Mg3Ni2Ge (110) in Fd-3m, No. 227, NM calculation; r2SCAN meta-GGA; surface energy σ 1.32 J m-2
Ag15Cd8Ge8BSe32 in P1, No. 1; HSEsol; theoretical band-gap energy 0.68 eV
Ag2MgNb2O4F6 in P21/c, No. 14; r2SCAN+rVV10; magnetization M 0.00 μB/atom
Cu3Mg16O19 in R-3; r2SCAN+U; volume per atom 9.3 A^3/atom